Simulation summary

Q: What does r2SCAN+rVV10 give for the (001) surface of monoclinic MgCdP2S6 [C2]?
A: The VBM depth below vacuum (semi-local functional) is 6.61 eV and the E_vac − E_CBM (semilocal DFT) is 3.69 eV.